First-principles data

Crystal	Space group	System	Functional	Remark	WF [eV]
FeIr2Pt	-	(100) film, about 8 Å thick, with Co for the outermost Fe	GGA-PBEsol	-	5.44
orthorhombic titanium vanadium oxide Ti2VO4	Fdd2, orthorhombic	(100)-oriented surface, 4.7 Å film	GGA-PBEsol	-	3.40
V2MoCr	P4/mmm	(110) surface, 8.4 Å film	BEEF-vdW	-	4.77
tetragonal Au-Al compound AuAl8	I4/mmm, tetragonal	(001)-oriented surface, 6.0 Å film	GGA-PBEsol	-	4.56
rhombohedral Po	R-3m, rhombohedral	(10-10)-oriented surface, 12.4 Å film	LDA	-	4.43
L12 VRh3	-	(311)-oriented surface, 4.5 Å film	GGA-PBEsol	-	4.75
AuIn	-	(001) film, about 13 Å thick, with Ag for the outermost In	HISS+SOC	-	4.28
monoclinic Ta2CrS5Se	Cm, monoclinic	2D sheet, 2 layers	r²SCAN	doubtful	5.79
tetragonal calcium nickel antimonide CaNiSb2	P4/nmm, tetragonal	(100)-oriented surface, 8.6 Å film	r²SCAN	doubtful	4.01
Ba3Sr2Ca	Cmmm	(100) surface, 9.9 Å film	r2SCAN+SOC	-	2.43
monoclinic Mg-Pd-Ga compound Mg2Pd2Ga3	C2/m, monoclinic	(001)-oriented surface, 6.2 Å film	r2SCAN+SOC	-	4.26
SrPt3Si2	P63/mmc	(10-10) surface, 10.9 Å film	HSE	-	4.28
V5Sb4	I4/m	(110) surface, 20.7 Å film	LDA	-	4.55
tetragonal Sr-Rh-Zn compound SrRhZn	P4/nmm, tetragonal	(100)-oriented surface, 11.2 Å film	HSE03	-	2.86
MgZn2-type YRu2	-	(10-10)-oriented surface, 9.0 Å film	HSE	-	2.98
orthorhombic Ca-Ni-Zn compound Ca2Ni2Zn	Immm, orthorhombic	(100)-oriented surface, 6.1 Å film	HSE03	doubtful	3.25